Simulation summary

chalcopyrite ZnSiAs2 (I-42d), carriers: electrons by HSE06 without spin-orbit coupling, at 300 K -> n-type DOS effective mass md* from non-SOC HSE06 bands 0.55 m₀